| Formula | Symmetry | Theory | Result |
|---|---|---|---|
| CrPd₅Ru₃ | Imm2, no. 44 | DFT-PBEsol | mass per unit volume 11.93 g/cm^3; average nearest-neighbor distance ⟨dNN⟩ 2.597 angstrom; a-axis lattice constant 3.771 angstrom; unit-cell parameter b 8.091 angstrom; length of lattice vector c 8.097 angstrom; mean interatomic distance between ruthenium and its 12 nearest neighbouring atoms 2.684 angstrom |
| Hf₆Nb₆SnSi₃ | R-3, no. 148 | DFT (r2SCAN) | mass per unit volume 10.28 g/cm^3; average nearest-neighbor distance ⟨dNN⟩ 2.665 angstrom; a-axis lattice constant 7.502 angstrom; length of lattice vector c 18.20 angstrom; mean interatomic distance between silicon and its 12 nearest neighbouring atoms 2.929 angstrom; mean interatomic distance between tin and its 12 nearest neighbouring atoms 3.044 angstrom |